Simulation summary

| crystal | symmetry | theory | remark | energy of mixing from SrPtAs2 and SrPtSb2 in the Cmcm structure [meV/atom] |
|---|---|---|---|---|
| Sr2Pt2Sb3As | Amm2 | DFT (r2SCAN) | doubtful: the cell and its end members may not have kept one structure | -4.237 |